Calculated properties

silicon vacancy at the palladium-terminated (11-20) face of Pd2Si in the Fe2P structure, bulk-truncated surface, most stable termination by DFT-r2SCAN (remark: this method missed its lab check on pure metals' adatoms; its lowest form is Pd vacancy plus Pd on Si's site; a lower path may exist; this ideal face wouldn't be stable in equilibrium; the crystal distorts easily, so it may depend on the cell) -> saddle-point energy relative to the unreconstructed defect (across [001]) 1.00 eV